SrCu2O2 (I41/amd), uniaxial ε_[110] = +1.6%, ε⊥ = 0 by DFT-LDA => energy relative to the unstrained structure 1.218 meV atom⁻¹, longitudinal stress in uniaxial tension (+) or compression (−) 1.753 GPa
BaCaIn2Al2Te8 (P422), -3% (001) biaxial strain by OFR2 => energy relative to the unstrained structure 12.05 meV atom⁻¹, mean in-plane stress (negative in compression) -1.834 GPa
Mn3Co4Ge (I4/mmm), +0.8% (100) biaxial strain by HSE06 hybrid DFT (remark: doubtful) => energy relative to the unstrained structure 1.094 meV atom⁻¹, mean in-plane stress (negative in compression) 1.501 GPa
GeC (R-3m), -0.5% biaxial strain in the (0001) plane by GFN1-xTB (tight binding) => energy relative to the unstrained structure 0.690 meV atom⁻¹, mean in-plane stress (negative in compression) -1.734 GPa
Rb4Li2BiSb (Amm2), uniaxial strain ε = -1.5% along [001] by r2SCAN meta-GGA => energy relative to the unstrained structure 0.479 meV atom⁻¹, longitudinal stress in uniaxial tension (+) or compression (−) -0.251 GPa
Mg2Hg3Se3Te2 (R3m), -1.5% (0001) biaxial strain by r2SCAN meta-GGA => energy relative to the unstrained structure 3.361 meV atom⁻¹, mean in-plane stress (negative in compression) -1.180 GPa
Bi4As2Se3 (P-3m1), uniaxial ε_[1-100] = -3%, ε⊥ = 0 by r2SCAN+D3(BJ) => energy relative to the unstrained structure 8.675 meV atom⁻¹, longitudinal stress in uniaxial tension (+) or compression (−) -3.410 GPa
SrTiSi2O7 (Cmcm), +1.5% uniaxial strain along [001], other dimensions held by DFT (PBEsol) => energy relative to the unstrained structure 2.337 meV atom⁻¹, longitudinal stress in uniaxial tension (+) or compression (−) 3.985 GPa